a-HfO2 (6.7 OH/nm²), reaction C6H5S* + H2O → PhSH + OH* at a full inhibitor layer of benzenethiol (bound by PhSH + OH* → C6H5S* + H2O; 4.2 per nm²), surface cell area 1.19 nm² by r²SCAN+rVV10 (remark: one patch of a glass that a learned potential made) => newly formed O-Hf bond length in the product 2.20 angstrom